DFT results

Formula & Space group & Case & Theory & Remark & Result \\
\hline
PTa & I4$_1$md & self-supporting film (orientation (001), thickness 2.85 nm), Ta-terminated upper face, dissimilar lower face, 20 atomic layers & r2SCAN meta-GGA & magnetic here, unlike the bulk, perhaps spuriously; functionals differ widely on its moments & max. site magnetic moment 0.64 Bohr magnetons; minimum atomic magnetic moment m$_{min}$ (negative when opposite to the largest moment) -0.03 Bohr magnetons; sum of local magnetic moments per 20-atom cell 0.65 Bohr magnetons \\
TaN & P-6m2 & cleavage through a sheet of Cu on Ta sites in the (10-10) plane, WC-type structure, 2.95 Cu per nm² or 1 per 4 primitive cells of the plane, neutral cell, cut between atomic planes 1.70 Å apart, with N outermost on one side and Ta on the other & r2SCAN meta-GGA & r2SCAN probably overstates the clean faces' magnetism & largest local moment μ$_{max}$ for a cleavage gap opened by 1.4 Å without relaxation 0.48 Bohr magnetons; largest local moment μ$_{max}$ for a cleavage gap opened by 2.2 Å without relaxation 0.62 Bohr magnetons; largest magnetic moment on any atom after complete rigid separation 0.58 Bohr magnetons \\
ZrSi2 & Cmcm & free-standing 0.59 nm diameter [001] nanowire, 6 atoms per repeat, as Zr2Si4 & PBEsol on rescaled r2SCAN geometries & - & max. site magnetic moment 0.27 Bohr magnetons; minimum atomic magnetic moment m$_{min}$ (negative when opposite to the largest moment) 0.01 Bohr magnetons; sum of local magnetic moments per 6-atom cell 0.58 Bohr magnetons \\
Ti2AlC & P63/mmc & cleavage on the (0001) plane, MAX-phase structure, cut between atomic planes 2.28 Å apart, with Ti outermost on one side and Al on the other & r2SCAN meta-GGA & r2SCAN probably overstates the clean faces' magnetism & largest local moment μ$_{max}$ for a cleavage gap opened by 1.4 Å without relaxation 0.42 Bohr magnetons; largest local moment μ$_{max}$ for a cleavage gap opened by 1.9 Å without relaxation 0.50 Bohr magnetons; largest local moment μ$_{max}$ for a cleavage gap opened by 2.6 Å without relaxation 0.53 Bohr magnetons; largest local moment μ$_{max}$ for a cleavage gap opened by 3.6 Å without relaxation 0.53 Bohr magnetons; largest magnetic moment on any atom after complete rigid separation 0.52 Bohr magnetons \\
Ru2Al3 & I4/mmm & free-standing 0.44 nm thick (110) film, 2 atomic layers & RPBE on rescaled r2SCAN geometries & functionals differ widely on its moments & max. site magnetic moment 0.00 Bohr magnetons \\
NbP & I4$_1$md & self-supporting film (orientation (112), thickness 1.09 nm), asymmetric slab of 10 atomic layers, ordered Cl adlayer (3.4 atoms/nm²) on the Nb-terminated top surface & PBEsol on rescaled r2SCAN geometries & functionals differ widely on its moments & max. site magnetic moment 0.00 Bohr magnetons \\